ScTaS4 (P2/c) was studied in DFT-HSE06, where its calculated direct gap E_g^dir equals 1.73 eV.
NaPbSnH (P3m1) was studied in DFT-r2SCAN, where its mass per unit volume equals 5.59 g/cm^3, its energy relative to competing phases equals 102 meV atom⁻¹ and its atomisation energy per atom equals 2.42 eV per atom.
Within DFT-PBEsol, Lu2NiRu (Fm-3m) is found to have a net spin moment of 0.0 μB per atom.
orthorhombic BPS₄ (#23) was studied in r2SCAN+D4 (remark: without LO-TO splitting), where its maximum zone-center phonon frequency (no LO-TO splitting) equals 735 cm^-1.
monoclinic (NO)(BF₄) (#5) was studied in BSE on r2SCAN, where its N K-edge linear dichroism equals 25.763 Mb and its BSE core-exciton binding energy of the first N K-edge peak equals 9.4 eV.
RaAgO2 (P4/mmm) was studied in r2SCAN with the coupling to phonons, where its r2SCAN Sommerfeld coefficient equals 1.95 mJ/(mol K²).
Within DFT-r2SCAN, tetragonal La₃MgSb₂ (#115) is found to have a ΔH_f of -1.0 eV per atom.
hexagonal FeRu₃ (#194) was studied in DFT-r2SCAN, where its average volume per atom equals 13 Å³ per atom.
LiInSi₂O₆ clinopyroxene was studied in DFT-r2SCAN, where its net spin moment equals 0.0 μB per atom.
rutile-type OsO₂ was studied in r2SCAN, from the optical spectrum, where its free-carrier plasma energy equals 3.44 eV.
cubic Cs₂AgYCl₆ (#225) was studied in r2SCAN, of the electrons alone, at long wavelengths, where its birefringence equals 0.000 and its index of refraction (n) equals 1.740.
monoclinic YCCl (#12) was studied in r2SCAN+rVV10, for the best-conducting or the mean polarisation, where its lowest plasmon resonance energy (max-conductivity or avg. polarization) equals 2.63 eV.
trigonal LiPt₃Sn₂ (#164) was studied in DFT-r2SCAN, where its ΔH_f equals -0.6 eV per atom.
YAlGe (P63/mmc) was studied in DFT-r2SCAN, where its logarithmic moment ω_log of the Eliashberg spectral function at the r2SCAN level equals 15.0 meV and its λ⟨ω²⟩ (r2SCAN) equals 128 meV².
rhombohedral BaBeSiO₄ (#146) was studied in DFT-r2SCAN, where its average volume per atom equals 14 Å³ per atom.
hexagonal SrZnSi (#194) was studied in DFT-HSE06, where its mass per unit volume equals 4.16 g/cm^3 and its energy relative to competing phases equals -61 meV atom⁻¹. Measurements on it find a density of 4.13 g/cm³ (Ni2In type, direct density measurement).